DFT results

Compound; System; Functional; Remark; Harmonic O-H stretch wavenumber [cm-1]; O-H bond length [Å]; Bader charge of H [e]
H_i in a-In-Hf-Zn-O (In:Hf:Zn = 3:1:2); charge +1, as a hydroxyl whose O is bonded to In at 2.13 Å, Hf at 2.32 Å, In at 2.54 Å, with the next O 1.71 Å from H; r²SCAN; "a learned potential made the glass; this method's wavenumbers just missed their lab check"; 3373; 0.983; 0.61
H_i in a-In-W-O (In:W = 5:1); charge -1, as a hydroxyl whose O is bonded to In at 2.10 Å, In at 2.23 Å, with the next O 1.65 Å from H; r²SCAN; "a learned potential made the glass; this method's wavenumbers just missed their lab check"; 3265; 0.986; 0.61
H_i in a-In-Hf-O (In:Hf = 5:1); charge -1, as a hydroxyl whose O is bonded to In at 2.23 Å, In at 2.23 Å, In at 2.45 Å, with the next O 1.77 Å from H; r²SCAN; "a learned potential made the glass; this method's wavenumbers just missed their lab check"; 3409; 0.981; 0.59
H_i in a-In-Sn-Zn-O (In:Sn:Zn = 3:1:2); charge -1, as a hydroxyl whose O is bonded to Zn at 2.00 Å, Zn at 2.12 Å, In at 2.24 Å, with the next O 2.29 Å from H; r²SCAN; "a learned potential made the glass; this method's wavenumbers just missed their lab check"; 3620; 0.971; 0.56